First-principles data

ZrTaC2 [R-3m], +2.4% shear strain between [0001] and [1-100]; r2SCAN+rVV10; density of states within about 0.2 eV of the Fermi level: 0.276 states/eV per atom; mean Fermi velocity: 7.606 10⁵ m/s